Crystal	Case	Theory	Result
pristine TiN(100)	C atom (bonded to 2 H, C and Al, and to Ti of the surface) of intact adsorbed AlEt3, coverage 0.86 per nm²	r2SCAN+rVV10	minimum C–H bond length 1.09 angstrom; maximum bond distance r_max(C–H) 1.11 angstrom; internuclear distance of the carbon-carbon bond 1.53 angstrom; C–Al bond length 2.06 angstrom; C–Ti(surf) bond length 2.59 angstrom; height above the topmost non-hydrogen atom of the adsorbate-free surface 2.5 angstrom
α-cristobalite SiO2(101) with 4.9 Q³ silanols/nm²	C atom (in a molecule with no bond to the surface; bonded to 2 H, C and Ru; one of 2 alike) of intact adsorbed (2,4-dimethylpentadienyl)(ethylcyclopentadienyl)ruthenium, coverage 0.61 per nm²	r2SCAN+rVV10	minimum C–H bond length 1.08 angstrom; maximum bond distance r_max(C–H) 1.09 angstrom; internuclear distance of the carbon-carbon bond 1.43 angstrom; C–Ru bond length 2.17 angstrom; height above the topmost non-hydrogen atom of the adsorbate-free surface 1.1 angstrom